First-principles data

Calculations on LaTbSbS (R3m) with rev-vdW-DF2 yield a mean atomic volume of 27.2 A^3/atom.

With r2SCAN meta-GGA, we obtain for DyHg (Pm-3m) a density of 12.00 g/cc, an energy relative to competing phases of -47 meV/atom and a density of states at the Fermi level of 0.69 per eV per atom.